First-principles data

Task: estimate the LDA result for Ca-doped antipolar orthorhombic Pbca ZrO2 with 3.12% Ca on the cation sites and 1.56% charge-compensating O vacancies on the O sites (lattice-matched to the polar phase's (111) plane under +2% biaxial strain, own minimum-energy orientation, cation disorder from a single Zr31CaO63 SQS) (remark: not checked against measurements).
Answer: total energy relative to the ferroelectric orthorhombic (Pca2_1) film -0.6 meV per formula unit

Q: What does rev-vdW-DF2 give for AlCl/Al3Ti(110) (Al-terminated)?
A: The ΔZPE of adsorption is 0.04 eV, the adsorbate net charge from Bader charge analysis is -0.25 e, the ΔWF on adsorption, 1.4 nm² per adsorbate is 0.26 eV and the wavenumber of the stiffest harmonic adsorbate mode is 529 cm-1.

Q: What does DD-RSH-CAM give for As in an interstitial position (As(i)) in B3 aluminum monophosphide (remark: a lower state may be missing; the guest may have taken a host atom's site; this method missed its lab check)?
A: The charge-state transition level (3+/+) referenced to the VBM is 0.50 eV and the charge-state transition level (3+/+) under the CBM is 1.99 eV.

Task: estimate the r2SCAN+rVV10 result for lutetium-doped wurtzite AlN (4.17% of cation sites) (σ = 0, Al46Lu2N48 SQS (one configuration), homogeneous P reversal, wurtzite → h-BN-like → inverted wurtzite).
Answer: volume per cation at the transition state 20.04 Å^3, c/a ratio in the transition-state geometry 1.298 and calculated band-gap energy (at the transition state) 3.69 eV

Task: estimate the rev-vdW-DF2 result for breakdown of BHOH already adsorbed on molybdenum (110) into BH* and OH* (remark: not checked against measurements).
Answer: ΔrE for separately adsorbed species -0.11 eV

Q: What does r2SCAN on r2SCAN+rVV10 geometries give for a C atom (bonded to 3 H and Ga, and to Al of the surface) of intact adsorbed GaMe3 on amorphous Al2O3 surface with F at an areal density of 7.2 atoms/nm² (coverage 0.90 × 10¹⁴ cm⁻²) (remark: one small patch, and a learned potential made the glass; the surface is metastable, as it has a lower form; at best metastable, as a reacted form is lower; a bond of the surface opens)?
A: The ground-state Bader charge of C is -0.76 e, the Bader charge on C in the core-hole state, including the charge of the hole is -1.41 e and the ΔN_Bader of the adsorbate (core-hole state minus ground state, overestimates charge transfer) is 0.14.

Task: estimate the ωB97M-V//ωB97X-D3(BJ) result for gaseous Sc(OH) (name: hydroxoscandium) (remark: spin-contaminated; not a one-electron transition, so may not be a spectrum's first strong band).
Answer: Sc 4s weight in the hole orbital created by vertical ionization 78 %, Sc 3d weight in the hole orbital created by vertical ionization 14 %, fraction of the orbital vacated by vertical ionization not spanned by the occupied free-atom shells 8 % and root-mean-square orbital radius r_rms of the electron removed by vertical ionization 1.9 angstrom

Q: What does r2SCAN + one-dimensional multiphonon theory with HSE06 coupling give for Y on Si's site in zinc-blende SiGe (F-43m) (an ordered alloy, net spin 1 μB at charge 0 and 0 μB at charge -1) (remark: from an extrapolated curve; near or past the s-wave limit, so it only shows fast capture; such values missed their lab check badly, and real capture can be far faster)?
A: The hole-capture cross section of the -1 charge state at 300 K, direct multiphonon process is 1.5e-13 cm².

Q: What does harmonic transition-state theory on RPBE//rev-vdW-DF2 give for the reaction TiF4* → TiF3* + F* on Si-terminated C54-TiSi2(111) precovered with 17.6 Ti per nm² (1.36 nm² cell) (remark: the saddle has no imaginary mode on a rigid slab; may be too fast, as any rise to the separated fragments isn't counted)?
A: The base-10 logarithm of the reactive sticking coefficient at 300 °C is 0.0.

Q: What does HSE06 ΔSCF on r2SCAN+rVV10 geometries give for a C atom (in C3H7O; bonded to H, O and 2 C) of reacted acetone (turned into C3H7O (with H from the slab, on Si)) on silicon (100) surface (2×1) whose dimers each carry one hydrogen atom and one OH group, with all the groups on the same side of the row (coverage 0.85 × 10¹⁴ cm⁻²) (remark: other products may be lower)?
A: The binding energy Eb of the carbon 1s level with respect to the vacuum level of the surface without adsorbates (calibrated to one measured line) is 290.70 eV.

Task: estimate the r2SCAN+rVV10 result for La-substituted m-phase ZrO2 (P21/c) with a La cation fraction of 12.5% and a compensating O-vacancy fraction of 3.12% (lattice-matched to the polar phase's (001) plane under -2% biaxial strain, own minimum-energy orientation, cation disorder from a single Zr28La4O62 SQS) (remark: not checked against measurements).
Answer: average clamped static dielectric constant 23.2, static εzz at fixed strain, z along the film normal, the long axis along z and the twofold axis normal to z 19.6, ε∞ (mean) 4.81, lowest eigenvalue of the clamped static dielectric tensor 18.9, intermediate principal value of the clamped static dielectric tensor 21.7 and maximum principal static dielectric constant, strain-clamped 29.0

Q: What does r2SCAN+rVV10 give for rock salt AlN with Ca on 16.7% of the cation sites and V on 8.33% of the cation sites (stress-free, one quasi-random Al36Ca8V4N48 cell)?
A: The effective coordination of Al atoms is 5.2, the average bond length lav of Al is 2.026 angstrom, the effective coordination of V atoms is 4.4, the average bond length lav of V is 1.916 angstrom, the effective coordination of Ca atoms is 5.8 and the average bond length lav of Ca is 2.286 angstrom.